Task: estimate the LDA result for CoNiGe2 (cobalt nickel germanide) (space group No. 26).
Answer: electronic DOS in a window of about ±0.2 eV centered on the Fermi energy 0.399 states/eV per atom

Q: What does PBEsol give for the alpha-cobalt(10-10) surface (space group No. 194) (film 8.5 angstroms in thickness)?
A: The electronic DOS in a window of about ±0.2 eV centered on the Fermi energy is 0.929 states/eV per atom, the spin polarization near the Fermi level is -65.80 % and the maximum atom-resolved spin moment is 1.823 Bohr magnetons.

Task: estimate the RPBE result for the (11-20) surface of CoCu (space group P-6m2) (4.9 Å film).
Answer: electronic DOS in a window of about ±0.2 eV centered on the Fermi energy 1.068 states/eV per atom, spin polarization near the Fermi level -60.15 % and maximum atom-resolved spin moment 1.858 Bohr magnetons

Task: estimate the PBE result for the (110) surface of TiTaSi4 (titanium tantalum silicide) (space group No. 22) (film 8.3 angstroms in thickness).
Answer: electronic DOS in a window of about ±0.2 eV centered on the Fermi energy 0.555 states/eV per atom

Task: estimate the PBE+D3(BJ) result for the (100) surface of Si2CGe (space group P-4m2) (5.2 Å film).
Answer: electronic DOS in a window of about ±0.2 eV centered on the Fermi energy 0.357 states/eV per atom

Task: estimate the PBEsol result for the (100) surface of Ta3WN4 (tantalum tungsten nitride) (space group No. 44) (film 4.4 angstroms in thickness).
Answer: electronic DOS in a window of about ±0.2 eV centered on the Fermi energy 0.822 states/eV per atom

Q: What does PBEsol give for the (11-20) surface of AgCuAl3 (space group P3m1) (8.4 Å film)?
A: The electronic DOS in a window of about ±0.2 eV centered on the Fermi energy is 0.334 states/eV per atom.

Q: What does PBEsol give for the intermetallic CuNi(110) surface (space group No. 123) (film 5.3 angstroms in thickness)?
A: The electronic DOS in a window of about ±0.2 eV centered on the Fermi energy is 1.171 states/eV per atom, the spin polarization near the Fermi level is -74.69 % and the maximum atom-resolved spin moment is 0.802 Bohr magnetons.

Task: estimate the PBE result for intermetallic W2Mo3 (space group No. 12).
Answer: electronic DOS in a window of about ±0.2 eV centered on the Fermi energy 0.548 states/eV per atom

Q: What does PBEsol give for the K2PtCl6-type Rb2WCl6(111) surface (film 17.0 angstroms in thickness)?
A: The electronic DOS in a window of about ±0.2 eV centered on the Fermi energy is 1.195 states/eV per atom.

Task: estimate the r2SCAN result for the TaSTe(001) surface (space group No. 119) (film 15.7 angstroms in thickness).
Answer: electronic DOS in a window of about ±0.2 eV centered on the Fermi energy 0.517 states/eV per atom

Task: estimate the LDA result for the (110) surface of TiCo (space group Pm-3m) (10.4 Å film).
Answer: electronic DOS in a window of about ±0.2 eV centered on the Fermi energy 0.890 states/eV per atom and maximum atom-resolved spin moment 0.003 Bohr magnetons

Task: estimate the rev-vdW-DF2 result for a 2D sheet of TaMoS4 (tantalum molybdenum sulfide) (space group No. 8) (thickness 1 layer).
Answer: electronic DOS in a window of about ±0.2 eV centered on the Fermi energy 0.464 states/eV per atom

Task: estimate the PBE result for the RhWO2S2(010) surface (space group No. 65) (film 12.0 angstroms in thickness).
Answer: electronic DOS in a window of about ±0.2 eV centered on the Fermi energy 0.649 states/eV per atom

Task: estimate the optB88-vdW result for a sheet of SbNbSe4 (space group P2/m) (2 layers).
Answer: electronic DOS in a window of about ±0.2 eV centered on the Fermi energy 0.187 states/eV per atom

Task: estimate the PBEsol result for the intermetallic CoNiCu(100) surface (space group No. 44) (film 4.9 angstroms in thickness).
Answer: electronic DOS in a window of about ±0.2 eV centered on the Fermi energy 1.334 states/eV per atom, spin polarization near the Fermi level -73.59 % and maximum atom-resolved spin moment 1.861 Bohr magnetons

Task: estimate the PBEsol result for the (11-20) surface of In2Au3Sb5 (indium gold antimonide) (space group No. 160) (film 6.7 angstroms in thickness) (remark: doubtful).
Answer: electronic DOS in a window of about ±0.2 eV centered on the Fermi energy 0.276 states/eV per atom

Q: What does LDA give for the (0001) surface of Cu2ZrP2 (copper zirconium phosphide) (space group No. 164) (film 18.3 angstroms in thickness)?
A: The electronic DOS in a window of about ±0.2 eV centered on the Fermi energy is 0.167 states/eV per atom.

Task: estimate the LDA result for the L21 MnNi2Ge(110) surface (film 4.1 angstroms in thickness).
Answer: electronic DOS in a window of about ±0.2 eV centered on the Fermi energy 0.683 states/eV per atom, spin polarization near the Fermi level -6.07 % and maximum atom-resolved spin moment 4.242 Bohr magnetons

Task: estimate the PBEsol result for the rock-salt indium nitride(001) surface (film 11.6 angstroms in thickness) (remark: doubtful).
Answer: electronic DOS in a window of about ±0.2 eV centered on the Fermi energy 0.074 states/eV per atom

Task: estimate the LDA result for a 2D sheet of Hf2TeSe3 (space group No. 164) (2 monolayers) (remark: doubtful).
Answer: electronic DOS in a window of about ±0.2 eV centered on the Fermi energy 0.100 states/eV per atom

Task: estimate the PBE result for the (111) surface of Ni (space group Fm-3m) (10.2 Å film).
Answer: electronic DOS in a window of about ±0.2 eV centered on the Fermi energy 1.790 states/eV per atom, spin polarization near the Fermi level -80.83 % and maximum atom-resolved spin moment 0.673 Bohr magnetons

Task: estimate the PBE result for the alpha-hafnium(0001) surface (film 22.7 angstroms in thickness).
Answer: electronic DOS in a window of about ±0.2 eV centered on the Fermi energy 1.010 states/eV per atom

Task: estimate the PBEsol result for the (10-10) surface of TiCrSb2 (titanium chromium antimonide) (space group No. 164) (film 3.5 angstroms in thickness) (remark: doubtful).
Answer: electronic DOS in a window of about ±0.2 eV centered on the Fermi energy 0.780 states/eV per atom, spin polarization near the Fermi level -19.21 % and maximum atom-resolved spin moment 2.921 Bohr magnetons